Calculated properties

According to DFT (r2SCAN), TaAgAu4 in P4/mmm has a reflectance (450 nm) of 47 %, a reflectance (550 nm) of 63 %, a reflectance (633 nm) of 73 % and a reflectance (650 nm) of 73 %.

According to DFT (r2SCAN), Er2Mg in I4/mmm has a reflectance (450 nm) of 62 %, a reflectance (550 nm) of 53 %, a reflectance (633 nm) of 51 % and a reflectance (650 nm) of 50 %.

According to DFT (r2SCAN), Y3MgPd2CuAl2 in Amm2 has a reflectance (450 nm) of 52 %, a reflectance (550 nm) of 56 %, a reflectance (633 nm) of 55 % and a reflectance (650 nm) of 55 %.

According to DFT (r2SCAN), Pt4AuZn5 in P4/mmm has a reflectance (450 nm) of 48 %, a reflectance (550 nm) of 58 %, a reflectance (633 nm) of 64 % and a reflectance (650 nm) of 64 %.

According to DFT (r2SCAN), SrRh2GaSi in P4/nmm has a reflectance (450 nm) of 49 %, a reflectance (550 nm) of 55 %, a reflectance (633 nm) of 60 % and a reflectance (650 nm) of 63 %.

At the DFT (r2SCAN) level, BaYPt2 in P4/mmm shows a reflectance (450 nm) of 53 %, a reflectance (550 nm) of 49 %, a reflectance (633 nm) of 49 % and a reflectance (650 nm) of 49 %.

According to DFT (r2SCAN), Rh2AuIn4 in R-3m has a reflectance (450 nm) of 55 %, a reflectance (550 nm) of 63 %, a reflectance (633 nm) of 62 % and a reflectance (650 nm) of 63 %.

According to DFT (r2SCAN), YAu4In in Cmmm has a reflectance (450 nm) of 57 %, a reflectance (550 nm) of 61 %, a reflectance (633 nm) of 61 % and a reflectance (650 nm) of 61 %.